{"compound": "low-density a-InGaZnO4 model with ρ = 5.24 g·cm⁻³", "system": "In atom (with a share of the trapped electrons; neighbours O at 2.10, 2.12, 2.16 and 2.27 Å; nearest metal In at 2.67 Å; 4.92 Å from the defect) at interstitial H (charge -1; as a hydroxyl; nearest metals Ga at 2.6 Å, In at 2.7 Å, In at 2.7 Å, In at 2.9 Å and Zn at 3.0 Å)", "method": "r2SCAN", "remark": "not checked against measurements; a learned potential made the glass; metals trap two of the electrons, and in HSE06 such forms are almost never as stable as charge +1; includes a lasting rearrangement of the glass; without the cell's charged background, about 0.2 eV higher per unit of positive charge; with the core hole its sign may differ", "initial-state In 1s binding-energy shift (relative to its element's mean in the defect-free film) [eV]": -0.12, "initial-state In 1s binding-energy shift (relative to the same atom without the defect) [eV]": 0.35}